Computed values

compound  symmetry  case  functional  remark  result
F6 Fe1 Pb1  Fm-3m, No. 225  -  LDA+U  -  N(E) within ~0.2 eV of EF 0.156 states/eV per atom; DOS spin polarization near EF -54.10 %; maximum local spin moment 4.166 μB
Al1 As1 Ga1 In2 Sb3  P1, No. 1  -1% biaxial strain in the (001) plane  HSE06 hybrid DFT  -  calculated direct band gap 0.864 eV; strain energy 1.642 meV per atom; average in-plane stress (tensile positive) -0.833 GPa
AgCdSbO4  I-4  on the lattice of AgZnSbO4  MACE-MPA-0 (machine-learned potential)  without LO-TO splitting  highest optical phonon frequency at Γ 700 cm⁻¹
Au1 P1 Sr2  R3m, No. 160  -  BLYP  -  average electron effective mass 0.35 m0
In2GaAl2N5  R3m  +1% uniaxial strain along [1-100]  SevenNet-0 (machine-learned potential)  -  strain energy 0.819 meV per atom; uniaxial normal stress (compression negative) 2.038 GPa
Al1 B2 Ga1 N4  R3m, No. 160  at 3 GPa  PET-OMAD-S (machine-learned potential)  -  average lattice thermal conductivity at room temperature 43.91 W/mK; lattice thermal conductivity perpendicular to the c axis at room temperature 54.72 W/mK; average lattice thermal conductivity of the isotopically pure crystal at room temperature 46.04 W/mK
B2 C2 Y1  I4/mcm, No. 140  -  rev-vdW-DF2  -  V/N 10.1 Å³ per atom
hexagonal magnesium boronitride  -  +1.5% biaxial strain in the (0001) plane, other dimensions held  PET-MAD-S 1.6 (machine-learned potential)  -  lowest q = 0 optical phonon frequency ν_opt (minus sign if imaginary) 58.69 cm⁻¹